[r2SCAN+rVV10 on r2SCAN geometries] RuO2 [P4_2/mnm, #136], cleavage along the (101) plane, rutile structure, cleaved between atomic layers 0.99 Å apart, both surfaces O-terminated (remark: not checked against measurements): relaxed W_sep (1×1 cell, total for the two surfaces) = 3.63 J/m2
[r2SCAN] amorphous oxide of In and Zn in the atomic ratio 5:1, O atom (bonded to 3 In; 3.37 Å from the defect) at an O vacancy (charge 0; the missing O was bonded to 3 In; nearest metals In at 1.5 Å, In at 1.9 Å, In at 2.7 Å, In at 2.8 Å and Zn at 2.9 Å) (remark: not checked against measurements; a learned potential made the glass; with the core hole its sign may differ): initial-state contribution to the O 1s binding energy shift from the average over O atoms in the defect-free film = -0.28 eV, initial-state O 1s core-level binding energy shift relative to the same atom in the defect-free structure = 0.38 eV
[PBEsol on HSE06 geometries] MgO, rhodium substituting for magnesium, charge 0, spin 1/2, about D4h symmetry, nucleus: Rh with 6 O at 2.12 to 2.28 Å, part of the defect and with the most spin: Voronoi spin population of the atom = 0.721 electrons
[r2SCAN] Si [P6_3/mmc, #194], cleavage along the (10-10) plane, hexagonal-diamond structure, d = 2.21 Å between the planes either side of the cut: surface broken bond density D_b = 8.2 per nm², longitudinal elastic constant normal to the plane = 200 GPa
[optB86b-vdW] monolayer H-WTe2 on a polar α-In2Se3-type Ga2S3 monolayer, 1×1 on 1×1 cells, the polar layer strained to fit, as the polar layer's dipole switches from away from H-WTe2 to toward it (remark: not checked against measurements; rough, as the gap is nearly or fully closed): change in electrostatic potential discontinuity (vacuum above the slab minus vacuum below it) = 2.684 V, change in the valence band offset (H-WTe2's edge minus the polar layer's) = -1.235 eV, change in the conduction band offset (H-WTe2's edge minus the polar layer's) = -1.135 eV, change in the mean electrostatic potential at H-WTe2's atoms relative to the polar layer's = 1.216 V
[ωB97X-D3(BJ)] gaseous SePh2⁺, doublet, cation of: diphenylselenium: Se–C interatomic distance (central atom to ligand) = 1.861 Å, C-Se-C bond angle = 104 °
[r2SCAN ΔSCF on r2SCAN+rVV10 geometries] bare monoclinic HfO2(001), B atom (in BH4; bonded to 4 H, and to Hf of the surface) of reacted B2H6 (split into BH2 (on Hf and O) and BH4 (on Hf)), coverage 0.95 per nm² (remark: not checked against measurements; the surface is metastable, as it has a lower form; other products may be lower): ΔE_B(B 1s) relative to B coordinated by 4 H and one B in B2H6 gas = -2.56 eV, B 1s chemical shift in the initial-state approximation, referenced to boron bonded to 4 H and one B in the free B2H6 molecule = -0.53 eV, core-hole screening contribution to the B 1s binding energy shift with respect to B bound to 4 H and another B in gaseous B2H6 = -2.03 eV
[LAK ΔSCF on r2SCAN geometries] InGaZnO4 (amorphous, low density, 5.24 g/cm³), metal atom (of those within 4 Å) whose 1s level changes most at interstitial H (charge +1) (remark: not checked against measurements; a learned potential made the glass; some sites aren't minima in HSE06; some sites include a lasting rearrangement of the glass): Ga 2p ΔBE spread (1σ over the 13 selected sites that are Ga) = 0.23 eV
[r2SCAN+rVV10] tetragonal (P42/nmc) Hf0.5Zr0.5O2 with Ge on 6.25% of the cation sites and Ce on 6.25% of the cation sites, stress-free, one quasi-random Hf14Zr14Ge2Ce2O64 cell (remark: not checked against measurements): calculated energy gap (counting any defect levels) = 2.56 eV
[r2SCAN on r2SCAN+rVV10 geometries] 2H polytype of WSe2 (P63/mmc) with bromine replacing 6.25% of the selenium (2.0×10²¹ dopant atoms per cm³), layered bulk, neutral dopants in a periodic supercell, undoped r2SCAN+rVV10 lattice parameters, without SOC (remark: the same calculation in HSE06 missed its lab check; the band is ill-defined at some k-points; the mass is rough, as the band is strongly mixed; the sampled k-points may miss some valleys): electron Drude effective mass = 0.755 m_e, plasma energy E_p without background dielectric screening = 1.92 eV
[RPBE ΔSCF on r2SCAN+rVV10 geometries] bare Rh(111), surface Rh atom (bonded to 9 Rh, and to 2 C of the adsorbate; 0.2 Å above the adsorbate-free surface's top heavy atom; one of 2 alike) beside reacted RuCp2 (split into C5H5Ru (on Rh) and C5H5 (on Rh)), coverage 1.01 per nm² (remark: its lab check passed, but had no case like this; other products may be lower): Rh 3d5/2 core-level binding energy (CLBE, Fermi-level reference, aligned to one measured peak) = 307.20 eV, Rh 3d5/2 BE shift from the substrate signal = -0.02 eV
[r2SCAN+rVV10] a 4-atom Mg cluster on Ru(0001), with a full layer of H in fcc hollows, lowest flat-lying form: shortest Mg-Mg internuclear distance in the cluster = 2.97 Å, d_min to surface H = 1.96 Å, Hirshfeld net spin population N↑ − N↓ of the cluster = 0.3 μB, binding energy of the cluster to the surface, relative to the free cluster in the same frozen geometry (positive if bound) = 6.44 eV
[r2SCAN on r2SCAN+rVV10 geometries] clean β-Si3N4(10-10) surface, C atom (in C2H5Zn; bonded to 3 H and C) of reacted ZnEt2 (split into C2H5Zn (on N) and C2H5 (on Si)), areal coverage of 0.76 per square nanometer (remark: other products may be lower): ground-state q_Bader(C) = 0.06 e, final-state partial charge on C from Bader analysis, including the charge of the core hole = -1.08 e, increase in the adsorbate's Bader electron population with the core hole (an overestimate of the charge transfer) = 0.13
[HISS] H at an interstitial site in a-SnO2, 156-atom model no. 2 (remark: a learned potential made the glass; not checked against measurements): position of the (+1/-1) defect level below the bottom of the conduction band (energetically most favourable site for each charge, hydride centres only at -1) = -0.97 eV, energy separation E_C − E_T for the +1/-1 transition between the lowest-energy sites of the two charge states = -0.37 eV
[HSE06 (partly with r2SCAN force constants) + T-matrix and Boltzmann transport] InP, tungsten substituting for indium, charge-neutral paramagnetic centers with 1 unpaired electron, N_def = 1×10^20 cm^-3 (remark: the same calculation in r2SCAN missed its lab check; leaves out scattering by the defect's spin or reorientation; from a small supercell, whose images affect the defect strongly): average phonon-defect scattering rate at 0.5 THz = 0.031 ns⁻¹, average phonon-defect scattering rate at 1 THz = 0.59 ns⁻¹, average phonon-defect scattering rate at 1.5 THz = 13 ns⁻¹, average phonon-defect scattering rate at 2 THz = 50 ns⁻¹, average phonon-defect scattering rate at 3 THz = 39 ns⁻¹
[HSE06] zinc-blende GaP [F-43m], Ga on P's site, charge +1, spin 3/2, about Td symmetry, nucleus: Ga with 4 Ga at 2.54 to 2.56 Å, part of the defect and with the most spin (remark: the ground state is unsure): Voronoi spin population of the atom = 0.883 electrons, net s-electron spin within the atom's projector augmented-wave sphere = -0.008 electrons, p-orbital spin population in the atom's PAW sphere = 0.738 electrons, d contribution to the site's PAW-sphere spin magnetisation = 0.032 electrons
[r2SCAN-D4//ωB97X-D3(BJ)] pre-reactive complex for the protonolysis reaction Hf(CH3O)3(NH2) + NH3 → Hf(CH3O)2(NH2)2 + CH3OH in the gas phase, calculated as a singlet (remark: not checked against measurements): ΔH_298 with respect to the isolated reactants = -60.8 kJ/mol
[binary-encounter-Bethe (BEB) theory on G0W0 levels//ωB97X-D3(BJ)] gaseous Zr(SiMe3)(OMe)3, name: trimethoxo(trimethylsilyl)zirconium (remark: not checked against measurements): 8 eV total electron ionisation (EI) cross-section = 0.115 Å², 10 eV total electron ionisation (EI) cross-section = 0.740 Å², 12 eV total electron ionisation (EI) cross-section = 2.39 Å², 15 eV total electron ionisation (EI) cross-section = 5.96 Å², 20 eV total electron ionisation (EI) cross-section = 13.7 Å², 30 eV total electron ionisation (EI) cross-section = 24.1 Å²
[HSE06-D3(BJ)//r2SCAN+rVV10] α-cristobalite SiO2(101) surface with 4.9 single silanol groups/nm², reaction La-O-H* + AlMe3 → La-O-AlMe2* + CH4 (next cycle's ligand exchange; following O-H* + LaCp3 → O-La(C5H5)2* + CpH and then O-La(C5H5)2* + H2O → O-La(C5H5)(OH)* + CpH and then O-La(C5H5)(OH)* + H2O → O-La(OH)2* + CpH; the grafted La is bonded to two O and two OH of the surface), cell area 1.63 nm² (remark: the starting surface has a lower form): E_LUMO − E_vac of the slab after reaction, with any gaseous byproduct removed = -1.16 eV
[optB88-vdW//rev-vdW-DF2] reaction H2O2* → 2 OH* on Ir(111) precovered with 2.5 Me-amd per nm², 1.61 nm² cell, Me-amd: N,N'-dimethylacetamidinate (remark: the same calculation in rev-vdW-DF2 missed its lab check on clean surfaces' barriers; it binds differently on the clean surface; the clean surface's cell may differ in width): change in transition-state energy from the clean surface, with both energies relative to the gas = -0.19 eV
[r2SCAN+rVV10] one Ti adatom on monolayer WS2 stretched biaxially by 3%: minimum adatom–S distance in the ground-state adsorption geometry = 2.37 Å, height h at the preferred adsorption site, above the top atom of the clean surface = 1.43 Å, Bader charge at the lowest-energy site = 1.15 e, size of the adatom's Hirshfeld spin moment at its lowest-energy binding site = 2.19 μB
[r2SCAN+rVV10//rev-vdW-DF2] surface step Ti(CH3)Cl3* + H* → Ti(CH3)Cl2* + HCl* on the Si-terminated (111) surface of C54 TiSi2 with 17.6 pre-adsorbed H per nm², supercell area of 1.36 nm² (remark: the same calculation in rev-vdW-DF2 missed its lab check on clean surfaces' barriers; the surface itself rearranges; the layer rearranges into a higher form than its reference, and a lower one may exist; it may split as it lands; the layer has a lower arrangement that the search missed; the barrier may be far too high, as the path may not begin at the reactant's lowest pose; the search may have missed a lower arrangement of the layer; may include a further rebuilding of the surface): activation energy E_a (reference: reactants adsorbed separately) = 3.28 eV
[HSE06 on r2SCAN geometries] an extra In atom in amorphous Ta3N5, charge +3, mean over cells (remark: not checked against measurements; a learned potential made the glass; a lower path may be missing): E_m (10 Å, from lowest-energy site) = 3.91 eV
[r2SCAN] amorphous oxide of In and Zn in the atomic ratio 2:1, O atom (bonded to 4 In; 3.57 Å from the defect) at an O vacancy holding one H (charge +1; as H on metal; the missing O was bonded to 4 In; nearest metals In at 1.9 Å, In at 2.4 Å, In at 2.4 Å, In at 2.8 Å and Zn at 3.5 Å) (remark: not checked against measurements; a learned potential made the glass; without the cell's charged background, about 0.2 eV higher per unit of positive charge; with the core hole its sign may differ): initial-state contribution to the O 1s binding energy shift from the average over O atoms in the defect-free film = 0.08 eV, initial-state O 1s core-level binding energy shift relative to the same atom in the defect-free structure = -0.01 eV
[transition-state theory on r2SCAN+rVV10] glassy Na2Si2O5, one H2 molecule (remark: not checked against measurements; a learned potential made the glass; uncertain by an order of magnitude or more; a real film may be far more permeable; in some cells the top is approximate, as no saddle converged, or one of the path's saddles is unconfirmed, so the barrier may be too low, or a lower path may be missing): log10 of the permeability coefficient in mol/(m·s·Pa) at infinite dilution and 25 °C, median over 5 simulation cells = -25.5, log10 of the permeability coefficient in mol/(m·s·Pa) at infinite dilution and 200 °C, median over 5 simulation cells = -21.0, log10 of the permeability coefficient in mol/(m·s·Pa) at infinite dilution and 400 °C, median over 5 simulation cells = -18.8
[r2SCAN+rVV10//rev-vdW-DF2] the reaction CH3CH2CH3* → CH3CHCH3* + H* on Al-terminated NiAl(100) (remark: not checked against measurements): energy of reaction with all species adsorbed separately = -0.61 eV
[r2SCAN] Al diffusion along the Σ17 (530)[001] symmetric tilt grain boundary in bcc Mo (remark: this method missed its lab check): energy difference between substitutional Al and the most stable state of Al there = 0.00 eV, excess energy of the Al_Mo–V_Mo defect complex over the most favorable Al state there = 1.23 eV, ΔE of the Al interstitial or interstitialcy vs. the most stable Al configuration there = 1.08 eV
[ωB97M-V/SMD//B3LYP-D4 with no outer waters] aqueous [Mo(C6H4O2)(H2O)4]⁺ ion, octahedral, quartet, ligand bound by 2 phenolic O; ligand, in any protonation state: catecholate (remark: a structure keeps a stray imaginary mode): WBO for the Mo–phenolic O bond of the ligand = 0.59, lowest Mo–O(H2O) WBI = 0.28, WBI_max(Mo–OH₂) = 0.33
[r2SCAN+rVV10] initially bare In0.5Ga0.5As(110), after adsorbing 11.0 Cl per nm², removal of one surface atom as AsCl3(g), 1.46 nm² cell (remark: not checked against measurements; a rebuilt layer, which a real surface needn't reach; an upper bound; the alloy is an ordered stand-in): lowest-energy removal cost among the sites examined, any ligands taken off the surface = 2.39 eV
[r2SCAN] Cu [Fm-3m, #225], ordered Sc-for-Cu substitution (1 per 16 Cu sites), charge-neutral Cu15Sc supercell (Im-3m) under uniaxial tensile stress along [110]: dilatation at 7.5% applied strain in tension = 1.3 %, dilatation at 10% applied strain in tension = 1.0 %
[RPBE on r2SCAN+rVV10 geometries] Pd(001)/P4mm-PbZr0.5Ti0.5O3(001)/Pd(001) junction in short circuit, 16 cation planes thick, ending in (Zr,Ti)O2 below and PbO above, ordered alloy, fcc Pd strained to fit the film, single domain, polarized away from the top interface (remark: the same calculation in HSE06 missed its lab check; an interface reacted): E_C − E_F at the interface that the polarisation points away from = 1.59 eV, Schottky barrier for electrons Φ_Bn (P toward the contact) = 0.41 eV, hole injection barrier at the electrode from which the polarization points away = 0.91 eV, hole SBH at the interface on the head side of the polarization vector = 2.09 eV
[r2SCAN] amorphous oxide of Ga and Zn in the atomic ratio 2:1, Ga atom (neighbours O at 1.80, 1.87 and 1.90 Å; H at 1.60 Å; nearest metal Ga at 2.83 Å; 1.6 Å from the defect) at an O vacancy holding one H (charge +1; as H on metal; the missing O was bonded to 2 Ga and 2 Zn; nearest metals Ga at 1.7 Å, Ga at 2.2 Å, Zn at 2.5 Å, Zn at 2.5 Å and Zn at 2.9 Å) (remark: not checked against measurements; a learned potential made the glass; without the cell's charged background, about 0.2 eV higher per unit of positive charge; with the core hole its sign may differ): initial-state contribution to the Ga 1s binding energy shift from the average over Ga atoms in the defect-free film = 0.33 eV, initial-state Ga 1s core-level binding energy shift relative to the same atom in the defect-free structure = 0.43 eV